Calculated properties

rhombohedral HfSiC2 in R3m was studied in PET-MAD-S 1.6 (machine-learned potential) (remark: without LO-TO splitting), where its top optical phonon equals 808 cm⁻¹.
Within PBE, orthorhombic Nb-Mn compound NbMn in Cmmm (remark: without LO-TO splitting) is found to have a top optical phonon of 258 cm⁻¹.